r2SCAN run on LaSiI (P-3m1, No. 164) finished: density = 5.13 g/cc, decomposition energy (negative if stable) = -25 meV per atom, cohesive energy = 4.56 eV/atom, DOS at the Fermi level = 0.30 per eV per atom
r2SCAN run on SnV6O8F6 (C2/m, No. 12) finished: shear modulus = 37 GPa, Young's modulus (Y) = 100 GPa
HSE06 run on RbRhTe2 (R-3m, No. 166) finished: calculated band-gap energy = 1.07 eV
r2SCAN+U run on alpha1-chromium(II) pyrophosphate (C2/c, No. 15) finished: incompressibility = 98 GPa
phonons alone in r2SCAN, at 300 K run on Hf2TiC3 (P-3m1, No. 164) finished: electron MFP at 300 K from r²SCAN = 20.7 nm
r2SCAN+rVV10 run on K2MgH4 (I4/mmm, No. 139) finished: calculated band-gap energy = 4.01 eV
r2SCANh run on BaNbO2N (Pmc21, No. 26) finished: E_form = -2.56 eV/atom
r2SCAN run on SrSmNiO4 (I4mm, No. 107) (remark: 4f moments left out; the magnetic order is undecided) finished: total magnetic moment per atom = 0.00 μB/atom